Calculations on FeTaS4 (space group P-6m2) (+3% biaxial strain in the (0001) plane) with PBE+D3(BJ) yield an a of 3.329 Å, a c of 11.29 Å, a mass density of 5.592 g/cc, a mean NN distance of 2.388 Å, a minimum distance from Ta to its nearest neighbors of 2.473 Å and a distance from tantalum to the furthest atom in its first coordination sphere of 2.473 Å.